First-principles data

According to DFT (PBE), monoclinic Nb2TiWO8 in Cm has a density of states within about 0.4 eV of the Fermi level of 0.349 states/eV per atom. According to r2SCAN+rVV10, monoclinic V3Hf2Ta3C8 in Pm (+1% biaxial strain in the (100) plane) has a density of states within about 0.4 eV of the Fermi level of 0.447 states/eV per atom. At the r2SCAN+D3(BJ) level, trigonal AlB2P3 in P3m1 shows a density of states within about 0.4 eV of the Fermi level of 0.286 states/eV per atom. At the r2SCAN+D3(BJ) level, monoclinic Mo3ReS4Se4 in Pm (+2.4% biaxial strain in the (001) plane, other dimensions held) shows a density of states within about 0.4 eV of the Fermi level of 0.260 states/eV per atom, an energy relative to the unstrained cell of 12.11 meV/atom and a mean in-plane stress, positive in tension of 4.160 GPa. According to PBE+rVV10L, Ti3WSi8 in Amm2 has a density of states within about 0.4 eV of the Fermi level of 0.425 states/eV per atom. At the DFT (PBEsol) level, Ti5Si3C in P63/mcm (+0.5% biaxial strain in the (0001) plane) shows a density of states within about 0.4 eV of the Fermi level of 0.573 states/eV per atom, an energy relative to the unstrained cell of 0.732 meV/atom and a mean in-plane stress, positive in tension of 1.958 GPa. According to DFT-LDA, orthorhombic Ag5Au3Sb4 in Pmm2 (on the lattice of Ag5In3Sb4) has a density of states within about 0.4 eV of the Fermi level of 0.395 states/eV per atom. At the DFT (PBE) level, Zr2W3Ti3Si8 in Pmm2 (+1% uniaxial strain along [001]) shows a density of states within about 0.4 eV of the Fermi level of 0.578 states/eV per atom.